Calculated properties

| compound | symmetry | system | theory | computed band-gap energy [eV] | experiment |
|---|---|---|---|---|---|
| TaNb3As2P2 | C2 | - | WC | 0.00 | - |
| AgBaNaSe2 | Cmme, #67 | fixed BaAgCuSe2 cell | TM | 1.34 | - |
| C6H10N2O4 | Ibam, #72 | at p = 1.5 GPa | DFT-LDA | 1.37 | - |
| HfMoNb2S8 | Imm2, #44 | - | rev-vdW-DF2 | 0.00 | - |
| Bi2CoLa4 | P21/m, #11 | - | HSE | 0.00 | - |
| ORa | P63/mmc, #194 | - | r²SCAN | 2.60 | - |
| FeMoTi3V3 | R-3, #148 | - | HSE | 0.00 | - |
| Ge2SbScTe5 | P3m1, #156 | - | r2SCAN0 | 1.23 | - |
| ZnTiF6 | Fm-3m | at 12 GPa | LC-ωPBE | 12.09 | - |
| AgAu2CuNi4Pb8 | C2/m, #12 | at p = 3 GPa | DFT-LDA | 0.00 | - |
| Hg5SSeTe3 | R3m, #160 | - | r2SCANh | 0.00 | - |
| Ga2Nb3 | P4/mbm, #127 | - | GGA-PBEsol | 0.00 | - |
| BaBiCaO6Sn | F-43m, #216 | - | HSE | 0.00 | - |
| AlCa6O2Sn | Fm-3m, #225 | +3% isotropic strain within the (001) plane | r²SCAN | 0.00 | - |
| F6GaLiNa2 | Fm-3m, #225 | - | HSE | 8.27 | - |
| Ba4Ge4MgSr3 | Pm, #6 | - | HSE | 0.48 | - |
| C2H4N2Se2 | P21/c, #14 | - | HISS+SOC | 2.89 | - |
| CH2ClI | Pna21, #33 | - | PBE0 | 5.38 | - |
| Se2Si | P21/c, #14 | - | M11 | 7.46 | Se2Si (phase not stated): band gap = 2.4 eV |
| Ga2HfPd9 | P4/mmm, #123 | fixed HfPd9Sn2 cell | GGA-PBEsol | 0.00 | - |
| C8H18N2O4 | C2/m, #12 | - | rVV10 | 4.79 | - |
| As4Ga3In | P3m1, #156 | - | GGA-PBEsol | 0.00 | In0.25Ga0.75As (alloy, F-43m): band gap = 1.18 eV (film, strained on GaAs, optical measurement) |
| CsRbCd2Bi2 | P4mm | - | HSE | 0.00 | - |
| Ag2SeSiTe2 | Cmc21, #36 | +0.8% isotropic strain within the (100) plane | HSE | 0.99 | - |
| C5H12Cl2N2Pd | P212121, #19 | at p = 4.5 GPa | B3LYP | 3.99 | - |
| Mo2S2SeTe | P3m1 | -3% biaxial strain in the (0001) plane | r2SCAN+D3(BJ) | 0.79 | - |
| Cd3HgSe2Te2 | R3m, #160 | -3% isotropic strain within the (10-10) plane | SOGGA | 0.00 | - |
| Li2CdSiSe3Te | Cm | at 0.5 GPa | r2SCAN0 | 3.33 | - |
| In5BAs6 | Pm | - | r²SCAN | 0.00 | - |
| HfNaNbO6Sr | F-43m, #216 | - | HSE | 4.00 | - |
| CrPd12Zn3 | P4/mmm, #123 | - | r²SCAN | 0.00 | - |
| Ge2S3H2 | R-3 | - | rev-vdW-DF2 | 2.04 | - |